{"formula": "diamond (C)", "case": "substitutional Be (BeC), charge +1, spin 3/2, about Td symmetry, nucleus: C with 3 C at 1.51 Å and 1 Be at 1.70 Å, 1.7 Å from the atom with the most spin, mean of 4 alike", "xc": "HSE06 hybrid DFT", "principal ¹³C hyperfine value (smallest in size) [MHz]": 4.21, "principal ¹³C hyperfine value (middle in size) [MHz]": 4.21, "principal ¹³C hyperfine value (largest in size) [MHz]": 40.2, "core-polarization part of the isotropic ¹³C hyperfine coupling [MHz]": -14.2}
{"formula": "4H-SiC", "sg": "P6_3mc", "case": "interstitial Au (Au_i), 4H polytype, charge 0, spin 1/2, about C1 symmetry, nucleus: C with 4 Si at 1.79 to 1.90 Å, 1.79 Å from the atom with the most spin", "xc": "HSE06 hybrid DFT", "remark": "this charge is never the stable one", "principal ¹³C hyperfine value (smallest in size) [MHz]": 24.1, "principal ¹³C hyperfine value (middle in size) [MHz]": 24.4, "principal ¹³C hyperfine value (largest in size) [MHz]": 39.0, "core-polarization part of the isotropic ¹³C hyperfine coupling [MHz]": -4.11}